Computed values

crystal  symmetry  theory  net magnetization [μB per atom]
LaCoGe3  I4mm  B3LYP  0.00